Task: estimate the HSE06 result for an As-on-Ga antisite next to a vacant Ga site in zinc-blende gallium monoarsenide (charge -2, spin 1/2, about Cs symmetry, nucleus: As with 3 Ga at 2.46 Å and 1 As at 2.58 Å, with the most spin) (remark: the isotropic part lacks core polarization; in a test radical the isotropic part was over 25% off the all-electron value).
Answer: principal ⁷⁵As hyperfine value (smallest in size) 223 MHz, principal ⁷⁵As hyperfine value (middle in size) 225 MHz and principal ⁷⁵As hyperfine value (largest in size) 405 MHz